Simulation summary

At the PBEsol+DMFT at 600 K with a fixed double counting level, Ni3HgN (No. 221) shows a magnetic ions' share of the states at the poorer edge of the gap by DMFT, taken as 0 if there is no gap or a wide band sets it of 0.0 %.
At the DFT (PBE) level, LaSeI (No. 166) shows an energy of formation of -1.83 eV per atom.